Simulation summary

C₁₆H₄N₂S₂F₆ (space group P1̄) / r2SCAN+rVV10 / ⟨V_Bader⟩(C) 8.8 Å³ / ⟨V_Bader⟩(H) 5.7 Å³ / ⟨V_Bader⟩(N) 17.3 Å³ / ⟨V_Bader⟩(S) 24.9 Å³ / ⟨V_Bader⟩(F) 15.1 Å³
InCo₄Se₈ (space group F4̄3m) / r2SCAN / volume 20.6 Å^3/atom
Bi₂GeTe₄ (space group R3̄m) / HSE06 / theoretical min. direct gap 1.03 eV / theoretical band gap with SOC 0.00 eV [measured: band gap = 0.18 eV]
MoTl₃F₆ (space group R3̄m) / r2SCAN+U shifted to the HSE06 gap / ordinary index no at 589 nm (E ⊥ c) 2.04 / n (E ∥ c, λ = 589 nm) 2.03
V₂Nb₃Si₃ (space group P6₃/mcm) / r2SCAN / CIE L* 77 / CIELAB a* (+ red, − green) 3 / CIELAB b* 1 / C* value in CIELAB color space 3
CrI₂F₂ (space group Cmmm) / r2SCAN+U+rVV10 / net magnetization 0.00 Bohr magnetons per atom
InMg₂Sr (space group P4/nmm) / r2SCAN / volume-normalized absorption cross section of a small nanosphere in water (400–700 nm) 23 μm²/μm³ / volume-normalized absorption cross section of a small nanosphere in water (700–1350 nm) 4.3 μm²/μm³
Ni₉FeSi₂ (space group P4/mmm) / r2SCAN / real part of the relative permittivity at 633 nm -14 / imaginary permittivity ε″ at 633 nm 31
GaCuNiCo (space group F4̄3m) / r2SCAN / compression modulus 167 GPa
TiHfAs₂ (space group P6̄m2) / r2SCAN / compression modulus 130 GPa
RbNaTaBr6 (space group P-31c) / r2SCAN+rVV10 / Ta–Br nearest-neighbor distance 2.57 angstrom / Na–Br nearest-neighbor distance 2.92 angstrom / Rb–Br nearest-neighbor distance 3.35 angstrom
RuK₂Br₂F₄ (space group C2/m) / r2SCAN shifted to the HSE06 gap / index of refraction for b-polarized light (589 nm) 1.64 / RI at 589 nm (vibration direction 22° from a) 1.72 / n (λ = 589 nm, E at 58° to c) 2.55
Mo₅B₃ (space group I4/mcm) / r2SCAN / Drude plasma energy ħΩ_p 5.58 eV / r.m.s. Fermi speed 5.40 ×10⁵ m/s / resistivity–mean free path product (ρλ) 8.98 ×10⁻¹⁶ Ω m² / minimum plasma frequency 5.37 eV / largest principal plasma frequency 5.96 eV / ρ0λ along the best axis 8.20 ×10⁻¹⁶ Ω m²
MnAgNaTe₃ (space group P2₁/m) / r2SCAN+rVV10 / abs(m_spin) on Mn (SOC) 3.88 μ_B / total spin moment (SOC included) 3.31 μB per formula unit
C₈H₁₀Cd₂N₄O₁₀S (space group P1̄) / r2SCAN+rVV10 / O–S nearest-neighbor distance 1.47 angstrom / Cd–O nearest-neighbor distance 2.23 angstrom
ZnBa₈Ge₂ (space group C2/m) / r2SCAN / main component Vzz of the EFG tensor at Zn 0.96 ×10²¹ V/m² / Zn quadrupolar asymmetry parameter ηQ 0.95 / magnitude of CQ(Zn) 2.82 MHz / highest NQR transition frequency for Zn 0.754 MHz / main component Vzz of the EFG tensor at Ge 1.92 ×10²¹ V/m² / Ge quadrupolar asymmetry parameter ηQ 0.78
Sc₃SeBr₄Cl₃ (space group P3m1) / r2SCAN+rVV10 / m* of holes parallel to the (001) plane 3.0 m_e / effective hole mass along the crystallographic c axis 1.8 m_e
SnInSe₂ (space group R3̄m) / r2SCAN+rVV10 / Im ε_inter at ħω = 0.5 eV 0.75 / Im ε_inter at ħω = 0.75 eV 10 / Im ε_inter at ħω = 1 eV 19 / Im ε_inter at ħω = 1.25 eV 6.5 / Im ε_inter at ħω = 1.5 eV 5.6 / Im ε_inter at ħω = 2 eV 19
PuRhRbS₃ (space group P2₁/m) / r2SCAN+rVV10 / mean Bader charge on rubidium atoms 0.82 e / mean Bader charge on rhodium atoms 0.23 e / mean Bader charge on plutonium atoms 1.83 e / mean Bader charge on sulfur atoms -0.96 e
BaCdP (space group C2/m) / r2SCAN+rVV10 / valence-band separation Ev1 − Ev2 0.67 eV
AlMo₂C MAX phase / r2SCAN / spectral reflectance R(λ) at 450 nm 41 % / spectral reflectance R(λ) at 550 nm 45 % / spectral reflectance R(λ) at 633 nm 58 % / spectral reflectance R(λ) at 650 nm 58 %
NiAg₆F₈ (space group R3̄) / r2SCAN+U / net magnetization 0.13 Bohr magnetons per atom
Rh₆MgSiAs₃ (space group P6̄m2) / r2SCAN / worst-axis ρ0λ 20.2 ×10⁻¹⁶ Ω m²
TiZnCu₂S₄ (space group I4̄2m) / r2SCAN / main component Vzz of the EFG tensor at S 2.38 ×10²¹ V/m² / S quadrupolar asymmetry parameter ηQ 0.72 / magnitude of CQ(S) 3.99 MHz / highest NQR transition frequency for S 2.16 MHz
Ga₅Au₂Ti₄ (space group P2/m) / r2SCAN / density of states at the Fermi level 0.44 per eV per atom
Eu3MnAlS7 (space group P63) / r2SCAN / mean Bader charge on europium atoms 1.73 e / mean Bader charge on manganese atoms 1.32 e / mean Bader charge on aluminum atoms 2.36 e / mean Bader charge on sulfur atoms -1.26 e
praseodymium orthovanadate (space group P2₁/c) / r2SCAN / praseodymium 5d occupation number per atom 1.1 / mean energy of the filled praseodymium 5d states measured from the valence band edge -2.58 eV / vanadium 3d occupation number per atom 2.9 / mean energy of the filled vanadium 3d states measured from the valence band edge -2.99 eV / oxygen 2p occupation number per atom 4.8 / mean energy of the filled oxygen 2p states measured from the valence band edge -1.91 eV
CoMn₂Mo (space group Fm3̄m) / r2SCAN / Mn–Co nearest-neighbor distance 2.55 angstrom / Mo–Mn nearest-neighbor distance 2.55 angstrom
GaAu₆Ag (space group Amm2) / r2SCAN / Drude plasma energy ħΩ_p 6.54 eV / r.m.s. Fermi speed 10.1 ×10⁵ m/s / resistivity–mean free path product (ρλ) 12.2 ×10⁻¹⁶ Ω m² / minimum plasma frequency 5.83 eV / largest principal plasma frequency 7.47 eV / ρ0λ along the best axis 9.84 ×10⁻¹⁶ Ω m²
AlGaMgSe₄ (space group I4̄) / r2SCAN+rVV10 / volume 25.2 Å^3/atom
Pd₂SrP₄ (space group Fddd) / r2SCAN / Im ε_inter at ħω = 0.5 eV 27 / Im ε_inter at ħω = 0.75 eV 19 / Im ε_inter at ħω = 1 eV 19 / Im ε_inter at ħω = 1.25 eV 14 / Im ε_inter at ħω = 1.5 eV 12 / Im ε_inter at ħω = 2 eV 11
Pd₈Fe₂Mg (space group C2/m) / r2SCAN / elastic modulus c46 3.8 GPa